Simulation summary

With HSE06 ΔSCF on r2SCAN+rVV10 geometries, we obtain for an I atom (in HfI3; bonded to Hf; accepting 2 H bonds from O; one of 3 alike) of the adsorbed product of the step O-H* + HfI4 → O-HfI3* + HI on hydroxyl-covered (0001) face of alpha-Al2O3 bearing 15.3 bridged OH groups per square nanometre (coverage 0.73 per nm²) (remark: its lab check passed, but had no case like this; the product may have lower forms) a core-level I 3d5/2 binding energy (from the vacuum level of the adsorbate-free surface, calibrated to one measured line) of 623.25 eV.